Calculated properties

Task: estimate the r²SCAN result for Ta dopant on the Si sublattice at the C core of the 30° Shockley partial on the basal plane in silicon carbide (SiC) [P6₃mc] (4H polytype, Burgers vector 1/3⟨1-100⟩, line along ⟨11-20⟩, glide plane (0001), core structure: glide set, with its core atoms paired along the line, one defect per 12.3 Å of line).
Answer: d_NN(Ta), bulk, q = +1 2.02 angstrom and Löwdin partial charge of Ta in the bulk for the +1 charge state 1.27 e

Q: What does r²SCAN give for an extra Ta atom in amorphous Al2O3 (charge +3, mean over cells' lowest sites) (remark: this method missed its lab check; a learned potential made the glass)?
A: The separation of the tantalum atom from its closest neighbor is 1.93 angstrom.

Q: What does r²SCAN give for an added Ta atom in a-SiCN:H (H content 39 at.%) (net charge +3, mean of per-cell minimum-energy sites) (remark: this method missed its lab check; the glass is a bond-switching model; an electronic state is unsure)?
A: The separation of the tantalum atom from its closest neighbor is 1.86 angstrom.